Formula & Symmetry & System & measured & Functional & Remark & Result \\
\hline
Nb2RhCo & P4/mmm & - & - & r2SCAN-L & doubtful & mean Fermi velocity ⟨v$_{F}$⟩ 3.811 10⁵ m/s \\
Mn2 Nb1 Zr1(110) & P4/mmm & 4.3 Å film & - & PBEsol+SOC & - & mean density of states in a window of roughly ±0.2 eV centred on E$_{F}$ 1.332 states/eV per atom; maximum local spin moment 1.863 μB; maximum absolute m$_{orb}$ over all atomic sites 0.014 μB \\
Co3 Fe5 Pt2 & P4/mmm & - & - & r2SCAN & - & lowest Γ-point phonon frequency excluding acoustic modes (imaginary reported as negative) 55.55 cm-1 \\
MgZr2In & I4/mmm & (100) surface, 4.4 Å film & - & r2SCAN & - & mean nearest-neighbour distance 3.006 Å; film thickness measured between the outermost atomic centers 2.482 Å; shortest nearest-neighbor distance 2.999 Å \\
Ga1 O1 Ti3 & Cmcm & - & - & r2SCAN & - & E$_{form}$ -1.47 eV atom⁻¹ \\
Pd2Ga2Al & P-3m1 & (10-10) surface, 11.0 Å film & - & HSE06 & doubtful: it includes the strain energy of another functional's geometry & surface formation energy 1.56 J m-2 \\
Nb1 Ti2 & I4/mmm & - & Nb1 Ti2 (phase not stated): band gap 0 eV (a metal, no gap) & HISS & - & computed electronic band gap 0.00 eV \\
Nb4 W3 & P1 & - & - & HSE06 & - & mean density of states in a window of roughly ±0.4 eV centred on E$_{F}$ 0.688 states/eV per atom \\
Nb5Cu & P2/m & - & - & PBEsol & - & Debye temperature from elastic constants 318.8 K \\
HfZrSn & P-62m & (10-10) surface, 6.7 Å film & - & HSE06 & - & mean density of states in a window of roughly ±0.2 eV centred on E$_{F}$ 0.849 states/eV per atom \\
Cl2 O6 P2 Te1 & P$\bar{3}$ & - & - & r2SCAN+rVV10 & - & mean atomic volume 19.2 Å^3/atom \\
In4 Mg1 Mn1 S8 & R3m & Ga at the In position (4-fold site), 1 in 8 & - & PBEsol+DMFT & not the ground state & largest persistent d-electron local moment in the paramagnet 4.495 μB; max. d-shell μ$_{inst}$ 4.539 μB \\
perovskite zinc metagermanate & Pnma & P at the Zn position, 25% P & - & HSE06 & - & total spin magnetic moment of the cell 1 μB; maximum local spin moment 0.326 μB \\
AuIn4Sb & R-3m & (11-20) surface, 4.6 Å film & - & r2SCAN+SOC & doubtful & electron work function 4.26 eV \\
Al8 Pt5 Ru3 & Pm$\bar{3}$m & - & - & PBEsol & - & Poisson's ratio from the Hill-averaged bulk and shear moduli 0.395 \\
As3 Fe2 Ti2 Zr2 & Amm2 & - & - & PBEsol & - & E$_{form}$ -0.85 eV atom⁻¹ \\
As1 H1 Li2 Sr1(100) & Cmcm & 8.4 Å film & - & HSE06 & - & surface formation energy 0.68 J m-2 \\
Pd4 Sc5 Si6 & Immm & - & - & rev-vdW-DF2 & - & mean density of states in a window of roughly ±0.4 eV centred on E$_{F}$ 0.340 states/eV per atom \\
Cd1 K2 S4 Sn1(100) & I$\bar{4}$ & 7.2 Å film & - & HISS & - & electron affinity 3.32 eV \\
magnesium fluoride (MgF$_{2}$) & - & slab cut parallel to the (110) plane, about 10 Å thick, with Br for the outermost F & - & HISS & - & computed direct band gap 2.954 eV \\
K1 Rb3 Se4 Th1 & P1 & - & - & r2SCAN & - & CBM effective mass 0.53 m₀ \\
Ir1 Ru1 & Cm & neutral Ir vacancy (site 4 of 5), 30-atom cell & - & rev-vdW-DF2 & - & mean density of states in a window of roughly ±0.4 eV centred on E$_{F}$ 0.960 states/eV per atom \\
W2CoRuCu3Ni & C2/m & - & - & HSEsol & - & computed electronic band gap 0.00 eV \\
Ag1 Dy1 Te2(001) & P$\bar{4}$2$_{1}$m & 4.7 Å film & - & r2SCAN & doubtful: the cell isn't fully relaxed & maximum local spin moment 4.904 μB \\
O5 Ta1 V1 & Pnma & Pd at the vanadium position, 1 in 4 & - & r2SCAN+rVV10 & doubtful: the moment doesn't fit the electron count, so bands are partly filled on this k-mesh & total spin magnetic moment of the cell 1.5 μB; maximum local spin moment 0.506 μB \\
Al1 Ge2 In1 Sr1(11$\bar{2}$0) & P3m1 & 8.7 Å film & - & PET-MAD-S 1.6 (machine-learned potential) & - & surface formation energy 0.77 J m-2 \\
As1 Sc5 Te5 & C2/m & neutral Te vacancy (site 3 of 3), 33-atom cell, from the pure elements & - & MS-PBEl & doubtful: it includes the strain energy of another functional's geometry & E$_{f}$ 3.40 eV \\
InAl3Sb4 & I-42m & - & - & TASK & - & computed width of the largest electronic gap close to E$_{F}$ 1.694 eV; computed ε(lowest unoccupied) − ε(highest occupied) 1.694 eV \\
Cu1 Mg2 & Fddd & - & a = 9.07 Å (oF48, on the paper's own axes) & r2SCAN & - & a 5.203 Å; lattice constant b 8.949 Å; lattice constant c 18.21 Å \\
As1 Hf3 P1 & Cmcm & - & - & PET-OMat-S (machine-learned potential) & doubtful: it relaxed to a cell whose proportions differ from the given one's by over 8% & mean atomic volume 19.6 Å^3/atom \\
La2Au4AgGa3 & C222 & - & - & r2SCAN+SOC & - & mean density of states in a window of roughly ±0.4 eV centred on E$_{F}$ 0.534 states/eV per atom \\
As1 Cd1 K1(100) & P4/nmm & 4.5 Å film & - & r2SCAN & - & E$_{vac}$ − E$_{VBM}$ 2.61 eV \\